a-InGaZnO₄ at a low density of 5.24 g/cm³, O atom (bonded to 2 In and 2 Zn; 3.77 Å from the defect) at interstitial H (charge -1; as a hydroxyl; nearest metals Ga at 2.4 Å, Zn at 2.5 Å, Ga at 3.1 Å, Ga at 3.6 Å and Zn at 3.6 Å); LAK on r2SCAN geometries (remark: such values missed their lab check; a learned potential made the glass; it may ionize in a larger cell; metals trap two of the electrons, and in HSE06 such forms are almost never as stable as charge +1; includes a lasting rearrangement of the glass; the sign means little, as η is near 1); NQCC C_Q for ¹⁷O: 2.18 MHz